Computed values

We ran DFT (PBEsol) on Ge$_3$STe$_2$ (No. 8) (remark: without LO-TO splitting) and found that its highest zone-center phonon is 223 cm-1.
We ran r2SCAN meta-GGA on TaPt (No. 129) (+3% equibiaxial strain in (100), other strain components zero) (remark: without LO-TO splitting) and found that its highest zone-center phonon is 168 cm-1.
When In$_4$NP$_3$ (No. 25) is calculated with GFN1-xTB (tight binding) (remark: without LO-TO splitting), the highest zone-center phonon is 400 cm-1.
When BiAlTe3 (P21/m) is calculated with DFT (PBEsol) (remark: without LO-TO splitting), the highest zone-center phonon is 293 cm-1.